{"compound": "Ru", "space_group": "P6₃/mmc, No. 194", "system": "O_i–S_Ru defect pair, supercell, N_sites = 96", "method": "PBEsol on rescaled r2SCAN geometries", "remark": "not checked against measurements; the interaction reaches far, so further shells and periodic images may matter", "binding energy of the lowest-energy configuration found (positive = attractive) [eV]": 1.344}